monoclinic HfTaSnSe₆ (No. 8) by r²SCAN+D3(BJ) -> mean interlayer distance 6.159 Å
AgBrCl (P21/m) by r²SCAN+D3(BJ) -> mean interlayer distance 5.787 Å